Calculated properties

HSE06 hybrid DFT predicts that In2CdCs4Cl12 [#166] (remark: doubtful) has a harmonic average of the effective mass of holes over crystal directions of 1.843 m0.

MS2 predicts that SnSe [#221] has a ΔHf of -0.2 eV atom⁻¹. In the lab, SnSe (Pnma) shows a formation enthalpy of -88.6 kJ/mol.

SOGGA predicts that NbSrF6 [#225] (remark: doubtful: the average over energy may be far from the value at the Fermi level itself, and can even change the other way) has an average DOS within approximately ±0.2 eV of the Fermi level of 1.738 states/eV per atom.

r2SCAN+D3(BJ) predicts that C5H5Br5 [#14] (at 2 GPa) has a theoretical minimum direct band gap of 3.822 eV.

HSE06 hybrid DFT gives YLaO3 [#74] (+1% biaxial strain in the (100) plane) a mean atomic volume of 16 A^3/atom.

DFT (PBEsol) predicts that Fe2Si [#164] (+1.6% uniaxial strain along [0001], other dimensions held) has an average DOS within approximately ±0.2 eV of the Fermi level of 0.611 states/eV per atom, an electron spin polarization in an energy window around EF of 48.70 %, a largest atomic spin magnetic moment of 2.541 Bohr magnetons, a magnetocrystalline anisotropy energy E_MCA (positive favors an easy axis) of -0.035 meV atom⁻¹, a magnetocrystalline anisotropy energy per unit volume (positive values favor an easy axis) of -0.538 MJ/m³ and an atomic orbital magnetic moment (most magnetic element) of 0.015 Bohr magnetons.

HSE06 hybrid DFT predicts that Na5H4F [#166] (+0.5% biaxial strain in the (0001) plane) has a mean atomic volume of 14 A^3/atom.

GW (G0W0 from r2SCAN) gives PtSrO3 [#182] a theoretical band gap of 4.1 eV.